DFT results

* MgPbRb2Cl6 (#225): HSE06 hybrid DFT computed energy band gap 4.79 eV
* RbCdAuS2 (Pcca): r²SCAN with spin–orbit coupling magnitude of the valence-band spin splitting 0.00 meV, coefficient α of the SOC-induced valence-band spin splitting 0.00 eV Å, CB spin splitting 0.00 meV, k-linear conduction-band spin-splitting coefficient 0.00 eV Å